Simulation summary

face-centered cubic palladium
functional: r2SCAN
electron-phonon coupling constant λ: 0.390
electrons' mean free path at 300 K: 7.881 nm

AgZnP (F-43m)
functional: PET-MAD-S 1.6 (machine-learned potential)
volume: 17.5 Å³ per atom